Computed values

Crystal  System  Functional  Remark  Result
pristine AlN(10-10)  N atom (in C2H6N; bonded to 2 C, and to Al of the surface) of reacted ZrCp(NMe2)3 (split into C9H17N2Zr (on Al and N) and C2H6N (on Al)), coverage 0.59 per nm²  r2SCAN+rVV10  other products may be lower  length of the shortest nitrogen–carbon bond 1.43 Å; longest N-C bond distance 1.45 Å; N(adsorbate)-Al(surface) bond distance 1.86 Å; Δz above the uppermost heavy atom of the adsorbate-free surface 1.8 Å
(001)-oriented anatase TiO2 after surface hydroxylation (4.7 × 10¹⁴ terminal OH groups/cm²)  N atom (in C5H9N2, which has no bond to the surface; bonded to 3 C; one of 2 alike) of reacted 1,3-dimethylimidazol-2-ylidene (turned into C5H9N2 (with H from the slab, with no bond to the surface)), coverage 0.78 per nm²  r2SCAN+rVV10  the real surface's full reconstruction is left out; other products may be lower  length of the shortest nitrogen–carbon bond 1.33 Å; longest N-C bond distance 1.46 Å; Δz above the uppermost heavy atom of the adsorbate-free surface 1.9 Å
amorphous HfO2 bearing 6.7 OH groups per square nanometer  N atom (in C7H12HfNO; bonded to 2 C and Hf) of the adsorbed product of the step O-Hf(C5H5)(NMe2)2* + H2O → O-Hf(C5H5)(NMe2)(OH)* + HNMe2 (earlier: HfCp(NMe2)3 binds at O-H and loses NMe2 as HNMe2), coverage 0.84 per nm²  r2SCAN+rVV10  one small patch, and a learned potential made the glass; the product may have lower forms  length of the shortest nitrogen–carbon bond 1.44 Å; longest N-C bond distance 1.45 Å; bonded N–Hf distance 2.08 Å; Δz above the uppermost heavy atom of the adsorbate-free surface 1.6 Å